DFT (r2SCAN) run on Co2In5Sr (space group No. 71) (remark: With all its spins parallel, the crystal lies 95 meV per spin above this order in r2SCAN, which is far more than in the model. So its spins don't follow the model, and none of these values can be relied on) finished: θ_CW = 91 K
DFT (r2SCAN) run on GaPdSc3 (space group No. 63) finished: θ_CW = 458 K, minimum spin-wave velocity = 19 km s⁻¹
r²SCAN+U run on EuI3In (space group No. 63) finished: θ_CW = 0.97 K
DFT (r2SCAN) run on Co3CrCs2F12 (space group No. 166) finished: θ_CW = -66 K
DFT (r2SCAN) run on double perovskite Sr2FeIrO6 (space group C2/m) finished: θ_CW = 59 K
DFT (r2SCAN) run on Al5Cr (space group No. 167) finished: θ_CW = -1200 K
DFT (r2SCAN) run on Fe3ScZr2 (space group No. 123) (remark: With all its spins parallel, the crystal lies 4.1 meV per spin above this order in r2SCAN, which is far more than in the model. So its spins don't follow the model, and none of these values can be relied on) finished: θ_CW = 988 K
DFT (r2SCAN) run on GaPt2Ti3 (space group No. 123) finished: θ_CW = 288 K